| Formula | Symmetry | System | Method | Formation energy [eV] |
|---|---|---|---|---|
| MgRh2Zn | P4/mmm | neutral Rh-on-Mg antisite, 32-atom cell, from the pure elements | r²SCAN | 1.61 |